Calculated properties

When orthorhombic K2Na3SiP3 (Pnma) is calculated with r2SCAN + spin-orbit coupling, the VB spin splitting is 0.00 meV, the α (VB spin splitting) is 0.00 eV Å, the spin splitting ΔCB is 0.00 meV and the spin-splitting coefficient αCB is 0.00 eV Å.
We ran r2SCAN + spin-orbit coupling on tetragonal sodium tetrafluoroaurate (I4/mcm) and found that its VB spin splitting is 0.00 meV, its α (VB spin splitting) is 0.00 eV Å, its spin splitting ΔCB is 0.00 meV and its spin-splitting coefficient αCB is 0.00 eV Å.
When triclinic CaB4O6F2 (P-1) is calculated with r2SCAN + spin-orbit coupling, the VB spin splitting is 0.00 meV, the α (VB spin splitting) is 0.00 eV Å, the spin splitting ΔCB is 0.00 meV and the spin-splitting coefficient αCB is 0.00 eV Å.
We ran r2SCAN + spin-orbit coupling on triclinic Ag2ZrSe3 (P1) and found that its VB spin splitting is 20 meV and its spin splitting ΔCB is 5 meV.
We ran r2SCAN + spin-orbit coupling on rhombohedral ZrHTeI (R3m) and found that its VB spin splitting is 250 meV and its spin splitting ΔCB is 32 meV.
We ran r2SCAN + spin-orbit coupling on rhombohedral K2PbGeCl6 (R3) and found that its VB spin splitting is 24 meV, its α (VB spin splitting) is 0.36 eV Å, its spin splitting ΔCB is 190 meV and its spin-splitting coefficient αCB is 1.1 eV Å.
We ran r2SCAN + spin-orbit coupling on monoclinic Pb4SBr6 (Cm) and found that its VB spin splitting is 6 meV, its α (VB spin splitting) is 0.08 eV Å, its spin splitting ΔCB is 27 meV and its spin-splitting coefficient αCB is 0.53 eV Å.
We ran r2SCAN + spin-orbit coupling on tetragonal Ba2S3 (I41md) and found that its VB spin splitting is 0.00 meV and its spin splitting ΔCB is 1 meV.